Calculated properties

crystal; symmetry; theory; result
RbAgTcF6; P-31c; r²SCAN; "in-plane electron effective mass m*ab 15 m_0; c-axis electron effective mass 15 m_0"
C10H16ClN; P21; r2SCAN+rVV10; "conduction-band effective mass along b 2.1 m_0; electron effective mass me* at 2° from a 2.3 m_0; effective electron mass at 2° to the ab-plane normal 9.8 m_0"
Rb3YAc2O6; C2/m; r²SCAN; "electron effective mass m* along a direction tilted 7° from the reciprocal axis a* 0.44 m_0; conduction-band effective mass along b 0.46 m_0; electron m* at 7° relative to the c axis 0.50 m_0"
RbTlCl3; R-3; r2SCAN+rVV10; "in-plane electron effective mass m*ab 0.50 m_0; c-axis electron effective mass 0.85 m_0"